Computed values

With PBEsol, we obtain for monoclinic NaTlCaS₂ in No. 12 a static dielectric constant of 16.1.
Calculations on tetragonal Ta₇Mo in No. 123 with MS-B86bl yield a volume of 17.4 Å³ per atom.
With PBEsol, we obtain for monoclinic ordered BeHg₂Te₀.₅Se₂.₅ in No. 8 (-4.5% biaxial strain in the (001) plane, other dimensions held) a lowest optical phonon at the zone centre (negative if imaginary) of 19.92 cm⁻¹.
With MS0, we obtain for triclinic MnPtSe₄ in No. 2 a net magnetic moment of 0.00 μB per atom.